First-principles data

An isolated sheet of monoclinic S4 Sn1 V1 in P2/c, No. 13 (1 layer) was studied in HSE06+D3(BJ), where its largest spin moment on one atom equals 1.126 μB.
Within DFT (r2SCAN), a Ti substitutional on In in α′-Ag<sub>3</sub>In in Pm-3m, No. 221 (1 in 8) is found to have a density of states within about 0.4 eV of the Fermi level of 0.333 states/eV per atom.
Within DFT-LDA, an isolated sheet of monoclinic Mo1 Nb1 S3 Se1 in Pm, No. 6 (2 layers) is found to have a theoretical band gap of 0.0 eV.
A sheet of HfTiS2Se2 in Pm (2 layers) was studied in HSE06+D3, where its theoretical band gap equals 0.6 eV.
A Ru substitutional on Fe in tetragonal Ca1 Fe4 O12 Sr3 in P4/mmm, No. 123 (1 in 8) was studied in DFT (r2SCAN) (remark: doubtful), where its substitution energy equals 1.0 eV.
An isolated sheet of rhombohedral Ge1 Se1 in R-3m, No. 166 (3 layers) was studied in MVS, where its hole mass (harmonic mean over directions) equals 0.461 m_e.
Within DFT (r2SCAN), the (001) monoclinic Au3 Pd4 Ta2 surface in C2/m, No. 12 (16.3 Å film) is found to have a surface energy of 1.7 J/m².
LaSnBi2 in P4/mmm was studied in optPBE-vdW, where its density of states within about 0.4 eV of the Fermi level equals 0.653 states/eV per atom.
Within AM05, a neutral Ta vacancy in Ta2MoCo9 in P-3m1 (36-atom cell) is found to have a density of states within about 0.4 eV of the Fermi level of 1.312 states/eV per atom.
An Al substitutional on In in tetragonal In1 N6 Sc3 Y2 in P4mm, No. 99 (1 in 4) was studied in r2SCAN+SOC, where its substitution energy equals -1.9 eV.
WMoS4 in Pc was studied in MS-PBEl (remark: doubtful: it includes the strain energy of another functional's geometry), where its energy of formation equals -0.7 eV per atom.
A neutral Rh-on-Ge antisite in CaRh2GaGe in I4mm (25-atom cell, from the pure elements) was studied in hybrid DFT (HSE06) (remark: doubtful: it includes the strain energy of another functional's geometry), where its defect formation energy equals 2.3 eV.